Simulation summary

## Nb2O6PbSr (#65), P substituting for O (2-fold site), 1 of 18 replaced
PBE results
substitution energy E_sub: 3.9 eV

## AlMoSi (#153), (0001) slab, t_film = 6.6 Å
PBEsol results
WF: 4.2 eV

## periclase (MgO), (110) slab, t_film = 4.5 Å
MACE-MPA-0 (machine-learned potential) results
surface energy σ: 2.1 J/m2
lab value: MgO (Fm-3m): mean surface energy 1 J/m² (298 K, in vacuum or inert gas)

## AlAs4B4Sb (#8)
PBE results
mean atomic volume: 17 Å³/atom

## laffittite (AgAsHgS3)
optB88-vdW results
electron effective mass: 0.58 m_e

## MoS2Te2W (#8), 2D form, 1 monolayer
vdW-DF2 results
remark: doubtful: it includes the strain energy of another functional's geometry
formation enthalpy: -0.2 eV atom⁻¹

## Lu2NbO8Ta (#3), neutral Cu in an interstitial position, simulation box of 24 atoms
PBE results
cell spin magnetic moment: 1.001 μB
maximum local spin moment: 0.614 μB

## MoN2Ti3 (#44), (100) slab, t_film = 6.2 Å
PET-OMat-S (machine-learned potential) results
surface energy σ: 1.8 J/m2